DFT results

[r²SCAN+U] KTlPuCl6 [No. 9]: energy above the ground-state hull = 8 meV/atom, volumetric mass density = 4.27 g/cc